Within DFT-r2SCAN, a vacancy–zinc defect pair (v<sub>O</sub>–Zn<sub>Al</sub>) in α-Al<sub>2</sub>O<sub>3</sub> (R-3c, No. 167) (lowest-energy configuration for each charge state) (remark: the supercell may bias an open shell's anisotropy; not checked against measurements) is found to have an algebraically smallest eigenvalue of P<sub>ij</sub>, the elastic dipole tensor, in the 0 charge state (positive if the crystal expands) of 1.7 eV, a P<sub>2</sub> (q = 0), elastic dipole tensor eigenvalue with P<sub>1</sub> ≤ P<sub>2</sub> ≤ P<sub>3</sub> (positive for expansion) of 4.6 eV and a largest principal value of the elastic dipole tensor in charge state 0 (positive for lattice expansion) of 8.7 eV.
An O atom (neighbours Ga at 1.97 Å (which has 4 O), Ga at 2.10 Å (5 O), In at 2.12 Å (6 O), In at 2.23 Å (7 O); 1.89 Å from the defect) at an O vacancy (charge +2; the missing O was bonded to 2 In and 1 Ga; nearest metals Ga at 2.0 Å, In at 2.3 Å, In at 2.5 Å, Ga at 2.7 Å and In at 3.0 Å) in amorphous InGaO_x (In/Ga = 2/1) was studied in HSE06 on r2SCAN geometries (remark: such values missed their lab check; a learned potential made the glass), where its ¹⁷O QCC (C_Q) equals 1.74 MHz and its EFG asymmetry parameter η equals 0.70.
Within rev-vdW-DF2, an ordered monolayer of the phosphonic acid C12H11O3P (R-PO(OH)2 → RPO3H* + ½ H2, R = biphenyl-4-yl) on adsorbate-free Ir(111) surface (Γ = 4.49 molecules nm⁻², 2/cell) (remark: this kind of calculation missed its lab check) is found to have a z<sub>max</sub>(molecules) − z<sub>max</sub>(uncoated surface), excluding H atoms of 11.4 Å.
1,3-cyclohexadiene adsorbed on Rh(100) (1.82 nm² cell, chd: 1,3-cyclohexadiene) was studied in rev-vdW-DF2, where its work function of the adsorbate-covered surface at 0.6 per nm² equals 4.77 eV, its q<sub>Bader</sub> per adsorbate (average, 0.6 nm⁻²) equals -0.09 e, its work function of the adsorbate-covered surface at 1.7 per nm² equals 3.98 eV, its q<sub>Bader</sub> per adsorbate (average, 1.7 nm⁻²) equals -0.19 e, its work function of the adsorbate-covered surface at 2.2 per nm² equals 3.87 eV and its q<sub>Bader</sub> per adsorbate (average, 2.2 nm⁻²) equals -0.25 e.
An O atom (bonded to 2 Ga and 1 Zn; 1.76 Å from the defect) at interstitial H (charge -1; as a hydroxyl; nearest metals Zn at 2.4 Å, Ga at 2.4 Å, Zn at 2.5 Å, Zn at 2.6 Å and Ga at 2.6 Å) in amorphous In-Ga-Zn oxide (In:Ga:Zn = 1:3:6) was studied in LAK on r2SCAN geometries (remark: such values missed their lab check; a learned potential made the glass; metals trap two of the electrons, and in HSE06 such forms are almost never as stable as charge +1; includes a lasting rearrangement of the glass), where its ¹⁷O QCC (C_Q) equals 4.66 MHz.
Within rev-vdW-DF2, a δ-Ni<sub>2</sub>Si(100) slab with one atom of its terminating Ni plane replaced by Nb (indexed with b < a < c) (remark: this method missed its lab check on pure metals; the clean slab may be magnetic) is found to have a Nb-for-Ni substitutional energy E<sub>subst</sub> (reference states: pure solid Nb, pure ferromagnetic solid Ni) of 1.13 eV.
the gas-phase dissociative ionization e⁻ + SbCl2(OtBu) → SbCl2 + OtBu⁺ (rearranged) + 2 e⁻ was studied in r2SCAN-D4//ωB97X-D3(BJ) (remark: not checked against measurements), where its thermodynamic threshold energy at 0 K equals 8.87 eV.
An O atom (bonded to 1 Ga and 2 Zn; 2.80 Å from the defect) at an O vacancy holding one H (charge +1; as H on metal; the missing O was bonded to 1 Ga and 3 Zn; nearest metals Ga at 1.9 Å, Zn at 2.1 Å, Zn at 2.7 Å, Ga at 2.8 Å and Zn at 3.1 Å) in amorphous GaZnO_x (Ga/Zn = 1/1) was studied in DFT-r2SCAN (remark: not checked against measurements; a learned potential made the glass; without the cell's charged background, about 0.2 eV higher per unit of positive charge; with the core hole its sign may differ), where its ΔE<sub>B</sub>(O 1s, initial state) with respect to the pristine-film O average equals -0.40 eV and its initial-state O 1s core-level binding energy shift relative to the same atom in the defect-free structure equals 0.09 eV.